Computed values

crystal  space group  case  functional  remark  electron band mass [m₀]
InTe  R-3m  ultrathin sheet, 2 ML  r²SCAN+D4+SOC  doubtful  0.32